Computed values

We ran hybrid DFT (HSE06) on LuNbO4 (P-4m2) and found that its calculated smallest direct gap is 3.444 eV.